Simulation summary

crystal; symmetry; theory; nearest-neighbour bond length d(Pd–Si) [Å]; nearest-neighbour bond length d(Pd–Sn) [Å]; nearest-neighbour bond length d(Sr–Pd) [Å]
Sr2Pd4SnSi3; P-4m2; r2SCAN; 2.47; 2.65; 3.28